Within r2SCAN+rVV10, a freestanding (011)-oriented Hf0.5Zr0.5O2 thin film 12 cation layers thick, cut from the ferroelectric orthorhombic Pca2_1 phase (polar axis along c, alternating Hf and Zr planes, 3 H2O adsorbed on each surface and 1 H⁺ transferred from the positive to the negative surface per 37 Å² cell) (remark: not checked against measurements) is found to have a mean Bader charge of H2O bound to no cations (at the polarization's negative face) of 0.00 e, an avg. H2O–cation bond length (H2O bound to 1 cation, negative polar face) of 2.25 Å and an average Bader charge of H2O coordinated to 1 cation on the negatively polarized surface of 0.02 e.